Computed values

| crystal | case | theory | remark | bond length Br-Si [Å] | bond length Br-Zr (to the surface) [Å] | height above the adsorbate-free surface's top heavy atom [Å] |
|---|---|---|---|---|---|---|
| clean m-ZrO2(-111) | Br atom (in Br3Si; bonded to Si, and to Zr of the surface) of reacted SiBr4 (split into Br3Si (on O and Zr) and Br (on Zr)), surface coverage 0.75 nm⁻² | r2SCAN+rVV10 | other products may be lower | 2.23 | 3.17 | 2.2 |